DFT results

Stillinger-Weber (force field) run on CdHg4Te5 (space group I-4m2), -1.5% biaxial strain in the (100) plane finished: energy relative to the unstrained cell = 3.180 meV/atom, mean in-plane stress, positive in tension = -1.009 GPa